DFT results

## TiBrI2 [Ama2], +3% uniaxial strain along [010]
PBEsol+SOC results
remark: doubtful: the k-mesh, or the interpolation on it, may be too coarse
N(E) within ~0.2 eV of EF: 1.185 states/eV per atom
maximum local spin moment: 0.443 μB

## TiCoGeSi [Pmn21]
LDA results
N(E) within ~0.2 eV of EF: 0.554 states/eV per atom